DFT results

When a Ga atom (with a share of the trapped electrons; neighbours O at 1.86, 1.90 and 1.94 Å; nearest metal In at 2.76 Å; 3.07 Å from the defect) at interstitial H (charge -1; as a hydroxyl; nearest metals Zn at 2.7 Å, Ga at 2.7 Å, Zn at 2.7 Å, In at 2.8 Å and In at 3.0 Å) in a-InGaZnO (In:Ga:Zn = 4:2:3) is calculated with r2SCAN (remark: such values missed their lab check; a learned potential made the glass; metals trap two of the electrons, and in HSE06 such forms are almost never as stable as charge +1; includes a lasting rearrangement of the glass), the ⁷¹Ga quadrupole coupling C_Q (eQV_zz/h) is 16.8 MHz and the η (EFG) is 0.65.

We ran LC-ωPBE-D3(BJ)/SMD//B3LYP-D4 on the aqueous cleavage of the Sb-O bond of Sb(OH)2-OSb(OH)2 (a cluster model of the native oxide of a III-V compound of Sb) by acid hydrolysis with H3O⁺ (associative attack at 1 molar etchant, with 3 more water molecules included explicitly) (remark: this method missed its lab check; probably too high, as the hydronium must stay beside the bond) and found that its product-complex free energy at 25 °C, referenced to the free reactants is 24.4 kJ/mol.

We ran HSE06 on r2SCAN geometries on an O atom (bonded to 2 In and 1 Zn; 2.96 Å from the defect) at an O vacancy holding one H (charge -1; as H on metal; the missing O was bonded to 4 In; nearest metals In at 1.9 Å, In at 2.0 Å, In at 2.5 Å, In at 2.7 Å and Ga at 3.6 Å) in reduced-density amorphous InGaZnO4 (ρ = 5.53 g cm⁻³) (remark: such values missed their lab check; a learned potential made the glass; metals trap two of the electrons, and in HSE06 such forms are almost never as stable as charge +1; includes a lasting rearrangement of the glass) and found that its ¹⁷O quadrupole coupling C_Q (eQV_zz/h) is 5.39 MHz.

We ran ωB97M-V//ωB97X-D3(BJ) on the reaction IrOF(g) + e⁻ → IrF⁺(g) + O⁻(g) + e⁻ (remark: not checked against measurements; unsure, as CCSD(T) disagrees; includes a large, rough spin-orbit shift) and found that its 0 K thermochemical limit for the reaction is 13.37 eV.

We ran harmonic transition-state theory on RPBE//rev-vdW-DF2 on the surface reaction SiCl2N(C(CH3)(NCH3))(CH3)(ads) → SiClN(C(CH3)(NCH3))(CH3)(ads) + Cl(ads) on CoSi2(111) with Si termination and found that its base-10 logarithm of the forward reaction rate constant in s⁻¹ at 200 °C is 7.0, its base-10 logarithm of the forward reaction rate constant in s⁻¹ at 300 °C is 8.1, its base-10 logarithm of the forward reaction rate constant in s⁻¹ at 400 °C is 8.8 and its common logarithm of the rate constant of the back reaction in s⁻¹ per site, at 300 °C and unit coverages is 8.4.

We ran r2SCAN + Boltzmann transport with a constant mean free path on Ni2MgLa2 (P4/mbm) (r²SCAN geometry) (remark: this method missed its lab check) and found that its effective carrier density derived from the magnitude of the averaged Hall coefficient at 295 K is 4.78 ×10²² cm⁻³ and its Hall mobility per nm of mean free path at 295 K is 0.753 cm2/V·s.

When an Al atom (in C2H6Al; bonded to 2 C, and to 2 O of the surface) of reacted AlMe3 (split into C2H7AlO (with OH from the slab, on O) and CH3 (on Si)) on OH/H-terminated Si(100)-(2×1) (one of each per dimer, all OH on the same side of the dimer row) (surface concentration Γ = 0.85 nm⁻²) is calculated with r2SCAN ΔSCF on r2SCAN+rVV10 geometries (remark: its lab check passed, but had no case like this; its calibration, in a metal, may not carry over; other products may be lower), the Al 2p3/2 XPS peak position on a binding-energy scale zeroed at the adsorbate-free surface's vacuum level and calibrated with one measured line is 77.60 eV.

When wz-AlN:Mg,Hf with 16.7% Mg and 16.7% Hf as percentages of all cation sites ((0001) thin film under -2% biaxial strain, one quasirandom Al32Mg8Hf8N48 supercell) is calculated with r2SCAN+rVV10, the crystal volume per cation-sublattice site is 22.34 Å^3, the axial ratio c/a is 1.618, the u_avg (wurtzite internal parameter) is 0.3811 and the mean biaxial stress (tension positive) is -7.1 GPa.

We ran ωB97M-V with measured sublimation enthalpies on the reaction Rh(C2H4)2Cp(g) + 49/2 O3(g) → Rh(s) + 9 CO2(g) + 49/2 O2(g) + 13/2 H2O(g) (remark: this method missed its lab check) and found that its enthalpy change of the reaction at 298 K is -100.94 eV.

When gaseous Se(OH)(OEt)⁻ (doublet, anion of: ethoxo(hydroxo)selenium) is calculated with ωB97X-D3(BJ), the Hirshfeld charge of the selenium atom is -0.15 e, the Hirshfeld charge of the hydroxo ligand is -0.36 e, the Hirshfeld charge of the OEt ligand is -0.49 e, the Hirshfeld atomic spin population of selenium is 0.69, the Hirshfeld spin density on the hydroxide ligand is 0.15 and the Hirshfeld spin on the OEt group is 0.16.

When gaseous HfI4 (name: hafnium tetraiodide) is calculated with ωB97X-D3(BJ), the Hf–I distance (center to ligand) is 2.639 Å, the min ∠I-Hf-I is 109 degrees and the max. bond angle I-Hf-I is 110 degrees.

We ran PBEsol on VZrP (Pnma) (r2SCAN-relaxed structure, b < a < c) and found that its Sharvin conductance per unit area through the (111) plane is 0.364 ×10¹⁵ S/m².

When an O atom (bonded to 1 In and 3 Zn at 2.02 to 2.11 Å) in amorphous In-Ga-Zn oxide (In:Ga:Zn = 1:1:4) (defect-free, quenched sample 1) is calculated with r2SCAN (remark: such values missed their lab check; a learned potential made the glass), the ¹⁷O quadrupole coupling C_Q (eQV_zz/h) is -3.43 MHz and the η (EFG) is 0.72.

When orthorhombic antipolar Hf0.5Zr0.5O2 (space group No. 61, Pbca) containing cerium on 18.8% of its cation sites (σ = 0, single SQS configuration, Hf13Zr13Ce6O64) is calculated with HSE06 on r2SCAN+rVV10 geometries (remark: not checked against measurements), the E − E_Pca2_1 is 2.4 meV per formula unit.

When CH3CH2OH* → CH3CHOH* + H* on EtCp-precovered Ru(0001) (1.9 EtCp/nm²) (1.59 nm² surface supercell) is calculated with harmonic transition-state theory on RPBE//rev-vdW-DF2, the common logarithm of the rate constant of the back reaction in s⁻¹ per site, at 300 °C and unit coverages is 0.8 and the log10 γ (reaction probability per gas-phase collision with the surface, no blocking by the layer, 300 °C) is -18.7.

When a free pair of neutral zirconium atoms (lowest-energy state found, separate α and β spatial orbitals) is calculated with scalar-relativistic ωB97M-V (remark: unlike r2SCAN's), the 2M_S at R = 0.3 Å is 2, the 2M_S at R = 0.4 Å is 0.00, the 2M_S at R = 1.3 Å is 2, the 2M_S at R = 1.4 Å is 2, the 2M_S at R = 1.5 Å is 2 and the 2M_S at R = 1.6 Å is 2.

When monoclinic (P21/c) Hf0.5Zr0.5O2 with Gd on 12.5% of the cation sites and compensating vacancies on 3.12% of the O sites (clamped to the polar phase's (001) plane at -2% biaxial strain, in its own lowest orientation, one quasi-random Hf14Zr14Gd4O62 cell) is calculated with LDA (remark: not checked against measurements), the mean static dielectric constant at fixed strain is 17.5, the static relative permittivity perpendicular to the film plane, strain held fixed, long axis along the normal and twofold axis lying in the plane is 15.5, the ε_∞ (mean) is 5.05, the lowest principal clamped static permittivity ε^S is 15.4, the middle principal static relative permittivity at fixed strain is 18.1 and the ε_max^S (static, largest principal value) is 19.1.

When a slab model of the orthorhombic Pca21 HfO2 (101) surface (free-standing, 8 cation layers) (polar axis ∥ c, surface O-to-F exchange (2 F per O) at a coverage of 1 exchanged O per 36 Å² on each face) is calculated with r2SCAN+rVV10 (remark: not checked against measurements; includes the effect of the field from its faces' net charge; it may have no barrier to the lower form; only metastable), the slab excess energy over the bulk crystal and isolated HF and H2O at 0 K, divided by the combined area of both faces is 0.865 J/m^2, the formation energy relative to bulk monoclinic P21/c and gas-phase HF and H2O at 0 K is 290.3 meV per cation, the energy of the exchange reaction between the bare film and HF, evolving H2O, per O replaced by 2 F (negative if exothermic) is -3.419 eV and the relative energy (vs. this slab's lowest-energy structure found) is 14 meV per cation.

When the gas-phase dissociative ionization e⁻ + InCl2(NMe2) → InCl(NMe2)⁺ (as loosely held pieces) + Cl + 2 e⁻ is calculated with ωB97M-V//ωB97X-D3(BJ) (remark: not checked against measurements), the 0 K thermochemical limit for the reaction is 9.06 eV.

When CH2C(CH)CH2* → CH2C(CH)CH* + H* on Ru/Si-terminated RuSi(110) with the CsCl structure is calculated with harmonic transition-state theory on optB88-vdW//rev-vdW-DF2 (remark: the same calculation in rev-vdW-DF2 missed its lab check on barriers), the base-10 logarithm of the forward reaction rate constant in s⁻¹ at 200 °C is 4.4, the base-10 logarithm of the forward reaction rate constant in s⁻¹ at 300 °C is 5.9, the base-10 logarithm of the forward reaction rate constant in s⁻¹ at 400 °C is 6.9 and the common logarithm of the rate constant of the back reaction in s⁻¹ per site, at 300 °C and unit coverages is 9.8.

When RuO4 adsorbed on a full inhibitor layer of ethanethiol (bound by EtSH → C2H5S* + ½ H2; 6.1 per nm²) on bare Cu(111) (1.48 nm² cell, gas at 10 Pa) is calculated with transition-state theory on optB88-vdW//r2SCAN+rVV10 (remark: not checked against measurements; each molecule is taken to wait as the bound ion; the adsorbed precursor is ionized, so this holds only at about one per cell; with estimated vibrations), the log10(equilibrium coverage) of the molecularly adsorbed species at 250 °C, as a fraction of sites and with reactions neglected is -2.6.

When the Ti vacancy on Si/Ti-terminated Mn5Si3-type Ti5Si3(0001) (ideal cut, lowest-energy termination) is calculated with PBEsol (remark: not checked against measurements; its lowest form is Si vacancy plus Si on Ti's site; uses lower magnetic states in which it wasn't relaxed), the E_f^eff at 300 °C (relative to stoichiometric bulk) is 1.54 eV.

We ran r2SCAN+rVV10 on wz-ZnO:Li,Sc with 25% Li and 25% Sc as percentages of all cation sites (σ = 0, single SQS configuration, Zn24Li12Sc12O48) (remark: not checked against measurements) and found that its c-axis longitudinal speed of sound under open-circuit conditions is 5.93 km s⁻¹.

When bis(ethylcyclopentadienyl)ruthenium adsorbed on a full inhibitor layer of pivalic acid (bound by tBuCOOH + OH* → C5H9O2* + H2O; 2.8 per nm²), less one molecule per cell, on amorphous SiO2 with 4.1 OH per nm² (1.45 nm² cell) is calculated with transition-state theory on ωB97M-V//r2SCAN+rVV10 (remark: not checked against measurements; one patch of a glass that a learned potential made; the slab has a lower form; with estimated vibrations), the Arrhenius activation energy of molecular desorption at 250 °C is 0.97 eV, the log10 k_des (k_des in s⁻¹) for desorption of the intact molecule at 150 °C is 6.7, the log10 k_des (k_des in s⁻¹) for desorption of the intact molecule at 250 °C is 8.9 and the log10 k_des (k_des in s⁻¹) for desorption of the intact molecule at 350 °C is 10.4.

We ran r2SCAN on substitutional Mg at the Ru site of the Σ5 (310)[001] symmetric tilt grain boundary in CsCl-type RuAl (substitutional at a Ru site 2.5 Å from the GB plane, one solute per 0.84 nm²) (remark: not checked against measurements) and found that its segregation energy relative to a substitutional site in bulk RuAl (negative = favorable segregation) is 0.31 eV.

When dissociative electron capture by gaseous AlH2F to give AlHF⁻ and atomic hydrogen is calculated with ωB97M-V//ωB97X-D3(BJ) (remark: not checked against measurements), the 0 K thermochemical limit for the reaction is 2.26 eV.

We ran HSE06 on r2SCAN geometries on a Zn atom (neighbours O at 1.94, 1.95, 1.98 and 2.04 Å; nearest metal Zn at 2.76 Å; 2.41 Å from the defect) at interstitial H (charge 0; as H on metal; nearest metals Zn at 1.8 Å, Zn at 2.3 Å, Zn at 2.4 Å, Ga at 2.7 Å and Ga at 2.8 Å) in amorphous Ga-Zn oxide (Ga:Zn = 1:2) (remark: a learned potential made the glass; the structure isn't a minimum in HSE06; the isotropic part lacks core polarization; this form is never the stable one in HSE06) and found that its contact hyperfine coupling to the Zn-67 nucleus is -10.0 MHz, its principal value of A(⁶⁷Zn) with the smallest magnitude is -8.3 MHz, its ⁶⁷Zn hyperfine tensor eigenvalue of second-largest magnitude is -10.7 MHz and its largest-magnitude ⁶⁷Zn A-tensor principal component is -11.1 MHz.

We ran r2SCAN on an additional O atom in a-Ir45Ta55 (mean over cells, at the highest saddle of the easiest endless path) (remark: a learned potential made the glass) and found that its distance from O to the nearest host atom is 1.98 Å and its coordination number of O is 4.

When the transition state of the gas-phase oxidative addition RhH(CO)3 + H2 → RhH3(CO)3 (singlet path, step 2 of 2) is calculated with ωB97X-D3(BJ), the length of the hydrogen–hydrogen bond that breaks during the reaction is 1.14 Å, the Mayer bond order of the breaking H–H bond is 0.33, the distance between the Rh and H atoms that become bonded in the reaction is 1.62 Å and the Mayer bond order of the new Rh–H bond made by the reaction is 0.63.

We ran DD-PBE0 on nitrogen substituting for oxygen in amorphous indium gallium oxide with In:Ga = 1:1 (O site originally coordinated by Ga (2.02 Å) and three In (2.09, 2.17 and 2.33 Å)) (remark: a learned potential made the glass; not checked against measurements, and a related check on crystals missed; one site in one model) and found that its E_c − ε(1+/1-) is 1.88 eV and its ε(1+/1-) − E_v is 1.90 eV.

When a short-circuited Mo(110)/ZrO2(001)/Mo(110) capacitor with a monoclinic (P21/c) film (8 cation planes thick, clamped to the polar phase's lattice, twofold axis a along the polar phase's long axis, bcc Mo strained to fit the film, abrupt single-domain model) is calculated with PBEsol on r2SCAN+rVV10 geometries (remark: the same calculation in HSE06 missed its lab check), the average electron Schottky barrier of the top and bottom interfaces is 0.72 eV and the hole injection barrier averaged over the top and bottom electrodes is 2.91 eV.

When dissociative electron capture by gaseous PO2F to give PO2⁻ and atomic fluorine is calculated with ωB97M-V//ωB97X-D3(BJ) (remark: not checked against measurements), the 0 K thermochemical limit for the reaction is 1.72 eV.